Simulation summary

Calculations on ordered Ba₀.₅Sr₀.₅TiO₃ (Fm3̄m, No. 225) with DFT (r2SCAN) (remark: doubtful: the cell and its end members may not have kept one structure) yield a mixing energy relative to SrTiO₃ and BaTiO₃ in the I4/mcm structure of 7.259 meV atom⁻¹.